Calculations on thermal ALD of TiSi2 on Si-terminated C49-TiSi2(021) (axes a < c < b) from Ti(CH3CH(CH3)O)4, then SiCl4, then H2 (doses: 10 Pa for 2 s then 100 Pa for 10 s then 100 Pa for 10 s, with 5 s purges) with a mean-field microkinetic model on rev-vdW-DF2 (worse than guessing on published processes) (remark: this model missed its lab check; growth from the precursor alone may be false; the model has no sink for the precursor's carbon, so any that stays limits growth; no growth of TiSi2, with solid TiC favoured; that may be false, as this functional puts deposition too far uphill; the precursor alone deposits more if its residues can form a compound) yield a net Si growth per cycle (400 °C) of 0.024 atoms/nm² and a net Ti growth per cycle (400 °C) of 0.024 atoms/nm².